orthorhombic CaMgSi in Pnma, neutral Mg_Si, pure-element reservoirs, 24-atom supercell
functional: optB88-vdW
remark: doubtful: it includes the strain energy of another functional's geometry
defect formation energy: 2.45 eV

rhombohedral C3Mo2Ti2 in R3m, neutral V_C (site 2 of 3), pure-element reservoirs, 28-atom supercell
functional: LAK
remark: doubtful: it includes the strain energy of another functional's geometry
defect formation energy: 1.28 eV

orthorhombic BLi3S3 in Pnma, neutral V_S (site 2 of 2), pure-element reservoirs, 28-atom supercell
functional: PBEsol
defect formation energy: 3.90 eV

rhombohedral AlGaO3 in R32, neutral V_Al, pure-element reservoirs, 40-atom supercell
functional: PET-OMat-S (machine-learned potential)
defect formation energy: 11.57 eV

ScGa3O6 in R3, neutral Ga vacancy (site 3 of 3), 40-atom cell, from the pure elements
functional: PBE
defect formation energy: 9.02 eV

hexagonal N2NbZr in P-6m2, neutral V_N, pure-element reservoirs, 36-atom supercell
functional: PBE
defect formation energy: 2.81 eV

rhombohedral BiGeSbTe4 in R3m, neutral V_Te (next to 3 Ge and 3 Sb), pure-element reservoirs, 28-atom supercell
functional: PET-OMat-S (machine-learned potential)
remark: doubtful: it includes the strain energy of another functional's geometry
defect formation energy: 1.30 eV

δ-MoN in P63mc, neutral N vacancy (site 2 of 2), 32-atom cell, N-rich
functional: LDA
remark: doubtful: it includes the strain energy of another functional's geometry
defect formation energy: 3.16 eV

trigonal GaInP2 in P3m1, neutral Ga_In (site 3 of 3), pure-element reservoirs, 36-atom supercell
functional: PW91
remark: doubtful: it includes the strain energy of another functional's geometry
defect formation energy: -0.41 eV

monoclinic BiSb3SeTe5 in Cm, neutral Sb_i, pure-element reservoirs, 30-atom supercell
functional: PBE+D3(BJ)
defect formation energy: 2.31 eV

beta-GaS, neutral Li_i, 32-atom supercell, Ga-rich conditions
functional: PBE+D3(BJ)
defect formation energy: -0.46 eV

orthorhombic As2In4PSb in Cmmm, neutral V_Sb, pure-element reservoirs, 32-atom supercell
functional: PBEsol
defect formation energy: -0.17 eV